Q: What does r2SCAN give for Li₂PtSb (F-43m, No. 216)?
A: The reflectivity (450 nm) is 24 %, the reflectivity (550 nm) is 11 %, the reflectivity (633 nm) is 56 % and the reflectivity (650 nm) is 66 %.

Task: estimate the r2SCAN result for Ba₅Pd₂In (I4/mcm, No. 140).
Answer: site-resolved magnetic moment (In) -0.04 μB